Task: estimate the HSE06 ΔSCF on r2SCAN+rVV10 geometries result for a C atom (bonded to 3 H and N; one of 3 alike) of intact adsorbed NMe3 on dried amorphous SiO<sub>2</sub> substrate with exposed, strained silicon sites and 1.4 × 10¹⁴ free OH groups per cm² (at a coverage of 0.69/nm²) (remark: not checked against measurements; one small patch, and a learned potential made the glass; the surface is metastable, as it has a lower form).
Answer: core-level C 1s binding-energy shift (relative to C bonded to 3 H and N in gaseous NMe3) 1.13 eV

Q: What does r2SCAN with semicore states give for an O atom (bonded to 1 In and 2 Ga at 1.86 to 2.14 Å) in amorphous InGaZnO4 (cooled at 270 K/ps) (defect-free, quenched sample 2) (remark: such values missed their lab check; a learned potential made the glass)?
A: The quadrupole coupling C_Q of ¹⁷O is 5.23 MHz.

Task: estimate the DFT-PBEsol result for the band of the symmetric stretch of H bonded to B and Si (mixed with the antisymmetric stretch of H bonded to B and Si; one mode per cell) at the reacting site after the step B2H6(g) → BH3* + BH3(g) (at the two atoms of one dimer (bare Si and bare Ge)) on otherwise H-terminated Si(001)-2×1 (simulation cell of 2.4 nm²) (remark: the product may have lower forms).
Answer: harmonic wavenumber 1631 cm-1

Task: estimate the r2SCAN+rVV10 result for MeOH adsorbed on bare wurtzite ZnO(10-10) (coverage 0.75 per nm², intact).
Answer: net Bader charge on the adsorbate 0.02 e and vacuum level shift on adsorption -0.32 eV

Task: estimate the transition-state theory on r2SCAN+rVV10 result for the reaction Ru(EtCp)(dmpd) → C14H19Ru* + H* (by C-H scission; Ru(EtCp)(dmpd) = (2,4-dimethylpentadienyl)(ethylcyclopentadienyl)ruthenium) at a full inhibitor layer of trimethoxy(propyl)silane (bound by Si(nPr)(OMe)3 → SiC6H15O3* + ½ H2; 1.9 per nm²) on clean Ru(0001) surface (cell footprint 1.57 nm², gas pressure set to 10 Pa) (remark: not checked against measurements; an unconfirmed saddle; with estimated vibrations).
Answer: Arrhenius activation energy of the reaction from the adsorbed state (250 °C) 1.68 eV, log10 of the prefactor of the reaction from the adsorbed state in s⁻¹ (250 °C) 14.0, log10 of the rate constant of the reaction from the adsorbed state in s⁻¹ (250 °C) -2.2 and log10 of the reaction probability per collision (250 °C) -14.8

Q: What does rev-vdW-DF2//r2SCAN+rVV10 give for the reaction O-H* + Ru(tmm)(CO)3 → O-Ru(CO)3(tmm·H)* (Ru(tmm)(CO)3 = tricarbonyl(trimethylenemethane)ruthenium) at a full inhibitor layer of acetylacetone (enol) (bound by Hacac + OH* → C5H7O2* + H2O; 3.3 per nm²) on amorphous HfO<sub>2</sub> with 6.7 OH/nm² (supercell area of 1.19 nm²) (remark: not checked against measurements; a higher saddle may lie on the way; a surface atom is drawn up, over an unknown barrier; an unconfirmed saddle; one patch of a glass that a learned potential made)?
A: The transition-state energy (relative to the separated reactants) is 2.31 eV, the activation barrier (from the adsorbed state) is 2.78 eV and the shift of the transition-state energy by the inhibitor (inhibited less uninhibited surface, each at its best site) is 1.78 eV.

Task: estimate the DFT-r2SCAN result for GaAs (F-43m) with C replacing 3.12% of the As atoms (6.9×10²⁰ cm⁻³) (neutral dopants arranged periodically, fixed undoped r2SCAN cell, without spin-orbit interaction) (remark: the same calculation in HSE06 missed its lab check).
Answer: rise of the absorption edge (undoped host with as many holes in rigid bands) 0.417 eV, optical effective mass (undoped host with as many holes in rigid bands) 0.409 m_e and unscreened plasma energy (undoped host with as many holes in rigid bands) 1.52 eV